Within r2SCAN, rocksalt lithium chloride in Fm-3m (+2% biaxial strain in the (001) plane) is found to have an E(ε) − E(0) of 2.136 meV/atom and a ⟨σ_∥⟩ (tension positive) of 1.279 GPa.

cubic zinc sulphide (+1.5% shear strain between [001] and [110]) was studied in PBEsol, where its E(ε) − E(0) equals 0.663 meV/atom and its shearing stress equals 0.734 GPa.

Within GFN1-xTB (tight binding), 8H-SiC in P63mc (+2% biaxial strain in the (0001) plane) is found to have an E(ε) − E(0) of 13.35 meV/atom and a ⟨σ_∥⟩ (tension positive) of 9.180 GPa.

Within MACE-MPA-0 (machine-learned potential), rhombohedral Mn2SSe in R-3m (+3.6% biaxial strain in the (11-20) plane) (remark: not the ground state) is found to have an E(ε) − E(0) of 14.76 meV/atom and a ⟨σ_∥⟩ (tension positive) of 3.414 GPa.

Within PET-OMat-S (machine-learned potential), tetragonal SrMnSbF in P4/nmm (+1.5% biaxial strain in the (001) plane, other dimensions held) (remark: doubtful: it relaxed to a cell whose proportions differ from the given one's by over 8%) is found to have an E(ε) − E(0) of 4.247 meV/atom and a ⟨σ_∥⟩ (tension positive) of 1.808 GPa.

orthorhombic LiCrTiO4 (lithium chromium titanate) in Imma (+2.4% biaxial strain in the (010) plane, other dimensions held) was studied in MACE-MPA-0 (machine-learned potential), where its E(ε) − E(0) equals 8.989 meV/atom and its ⟨σ_∥⟩ (tension positive) equals 5.436 GPa.

Within PET-OMat-S (machine-learned potential), tetragonal strontium molybdenum iron oxide Sr4MoFe3O12 in P4/mmm (+3% uniaxial strain along [100], other dimensions held) is found to have an E(ε) − E(0) of 8.256 meV/atom and a σ (uniaxial, tension positive) of 6.826 GPa.

rhombohedral lanthanum lutetium aluminum oxide LaLuAl2O6 in R3 (+1% biaxial strain in the (0001) plane, other dimensions held) was studied in PBE, where its E(ε) − E(0) equals 2.871 meV/atom and its ⟨σ_∥⟩ (tension positive) equals 4.561 GPa.